Simulation summary

- Cd2Sn2P3Sb in C2, Si substituting for P (site 2 of 2), 1 in 12: PET-MAD-S 1.6 (machine-learned potential) substitution energy 1.24 eV
- MgCd2O3 in Cmc21, Ag substituting for Cd, 1 in 12: HSE06 (remark: doubtful: it includes the strain energy of another functional's geometry) substitution energy 3.35 eV
- Zn2AgSr3Ba3 in P31m, trigonal, Hg_Zn, site fraction 1/6: PET-OMat-S (machine-learned potential) (remark: doubtful: it relaxed to a cell whose proportions differ from the given one's by over 8%) substitution energy -0.79 eV
- post-perovskite CoNaF3, Cl_F (site 1 of 2), site fraction 1/18: PBEsol (remark: doubtful) substitution energy 2.37 eV
- cubic perovskite FeSrO3 in Pm-3m, cubic, Ir_Sr, site fraction 1/8: r2SCAN-L (remark: doubtful: it includes the strain energy of another functional's geometry) substitution energy 8.63 eV
- PbLa3C in R-3m, rhombohedral, Bi_Pb, site fraction 1/7: r2SCAN+SOC (remark: doubtful: it includes the strain energy of another functional's geometry) substitution energy -0.23 eV
- TiZr2GeO8 in P2, monoclinic, Bi_Ge, site fraction 1/4: SOGGA (remark: doubtful: it includes the strain energy of another functional's geometry) substitution energy 2.75 eV
- fergusonite TaYO4 in C2/c, monoclinic, Ge_Ta, site fraction 1/4: PBEsol substitution energy 6.40 eV
- AgPdF4 in C2/c, monoclinic, O_F (2-fold site), site fraction 1/16: HSE06 (remark: doubtful: it includes the strain energy of another functional's geometry) substitution energy 1.55 eV
- 8H-ZnS in P63mc, hexagonal, Nb_Zn (site 2 of 4), site fraction 1/24: BEEF-vdW (remark: doubtful: it includes the strain energy of another functional's geometry) substitution energy 2.63 eV
- CaLaIr in Pnma, Hf substituting for Ca, 1 in 8: PBEsol substitution energy 0.56 eV
- CoPtO2 delafossite, In_Co, site fraction 1/7: HSE06 substitution energy 1.35 eV